Simulation summary

| compound | symmetry | system | theory | remark | result |
|---|---|---|---|---|---|
| monoclinic ZrO2 | P2_1/c | pair made of substitutional N on the O site and substitutional C on the O site (NO–CO) | hybrid DFT (HSE06) | a level of C_O–N_O may be missing | metastable trap level Et − Ev (5+/4+) 3.65 eV; metastable trap depth Ec − Et (5+/4+) 1.56 eV; metastable trap level Et − Ev (4+/3+) 1.36 eV; metastable trap depth Ec − Et (4+/3+) 3.85 eV; metastable trap level Et − Ev (+/0) 3.77 eV; metastable donor ionization energy (+/0) 1.44 eV |
| ferroelectric orthorhombic HfO2 | - | pair made of substitutional La on the Hf site and substitutional F on the O site (LaHf–FO) | DFT (r2SCAN) | - | metastable acceptor ionization energy (0/-) 4.76 eV; metastable trap level Et − Ev (-/2-) 4.61 eV |